Computed values

We ran the study of a defect (r²SCAN, against HSE06's band edges) on interstitial Cl in La3GaO6 (space group Cmc21) and found that its defect formation enthalpy at mid-gap E_F under the growth conditions most favourable to the defect is 3.12 eV and its formation energy of the interstitial with the Fermi level at midgap, referenced to the pure element is 1.30 eV.